Computed values

Task: estimate the hybrid DFT (HSE06) result for CaLa4Te7 (P-3m1, trigonal).
Answer: computed least direct gap 2.26 eV